At the HSE06 level, MgZn3O4 (Pmn21) (carriers: both) shows a heavier of the HSE06 electron and hole DOS masses of 3.45 m_0.